Simulation summary

r²SCAN predicts that an O atom (bonded to 2 In, 1 Ga and 1 Zn; 2.88 Å from the defect) at an O vacancy holding one H (charge -1; as H on metal; the missing O was bonded to 1 Ga and 3 Zn; nearest metals Zn at 1.7 Å, Zn at 1.8 Å, Zn at 2.3 Å, Ga at 2.8 Å and In at 3.5 Å) in amorphous InGaZnO_x (In/Ga/Zn molar ratio 1/2/1) (remark: not checked against measurements; a learned potential made the glass; metals trap two of the electrons, and in HSE06 such forms are almost never as stable as charge +1; without the cell's charged background, about 0.2 eV higher per unit of positive charge; with the core hole its sign may differ) has an initial-state contribution to the O 1s binding energy shift from the average over O atoms in the defect-free film of -0.28 eV and a ΔE_B(O 1s, initial state) with respect to the same site in the defect-free cell of 0.00 eV. r²SCAN predicts that an O atom (bonded to 1 In and 3 Zn; 3.67 Å from the defect) at an O vacancy holding one H (charge +1; as H on metal; the missing O was bonded to 2 Ga and 1 Zn; nearest metals Zn at 2.0 Å, Ga at 2.5 Å, Ga at 3.3 Å, In at 3.6 Å and In at 3.7 Å) in low-density amorphous InGaZnO4 (4.75 g/cm³) (remark: not checked against measurements; a learned potential made the glass; includes a lasting rearrangement of the glass; without the cell's charged background, about 0.2 eV higher per unit of positive charge; with the core hole its sign may differ) has an initial-state contribution to the O 1s binding energy shift from the average over O atoms in the defect-free film of 0.28 eV and a ΔE_B(O 1s, initial state) with respect to the same site in the defect-free cell of 0.10 eV.